transition-state theory on optB88-vdW//r2SCAN+rVV10 (no better than guessing on published processes) predicts that the initial uptake of tricarbonyl(trimethylenemethane)ruthenium after the inhibitor 1,2,4-triazole (100 Pa; a full layer wherever it stays) on clean ruthenium (0001) versus OH-terminated amorphous SiO2 (4.1 OH/nm²) (precursor partial pressure 10 Pa) (remark: r2SCAN+rVV10 missed its lab check on sticking probabilities; first steps on ideal surfaces, not a film's selectivity; one patch of a glass that a learned potential made; the reference surface relaxed to a lower form; the slab has a lower form; this approach missed its lab check on selectivity; uptake on Ru(0001) may be too high) has a log10 of the uptake rate on Ru(0001) over that on SiO2 (150 °C) of -3.5.